{"compound": "[Hf(OH)6]²⁻(aq) + C7H6O3(aq) ⇌ [Hf(C7H4O3)(OH)4]²⁻(aq) + 2 H2O", "system": "ligand, in any protonation state: salicylate", "method": "r2SCAN-D4/SMD//B3LYP-D4 with no outer waters", "remark": "not checked against measurements, and ωB97M-V/SMD's mean absolute error on binding constants is 9.3 log units", "log10 of the equilibrium constant at 25 °C": 15.0}
{"compound": "reaction CH3* → CH2* + H* on Si-terminated IrSi(011) (axes b < a < c) precovered with 8.9 CH3 per nm²", "system": "in-plane cell area 1.57 nm²", "method": "harmonic transition-state theory on rev-vdW-DF2", "remark": "this method missed its lab check on clean surfaces' barriers; the layer has a lower arrangement that the search missed", "log10 of the forward rate constant in s⁻¹ (200 °C)": 9.3, "log10 of the forward rate constant in s⁻¹ (300 °C)": 9.9, "log10 of the forward rate constant in s⁻¹ (400 °C)": 10.4, "log10 of the backward rate constant in s⁻¹ (300 °C, per site at unit coverages)": 4.4}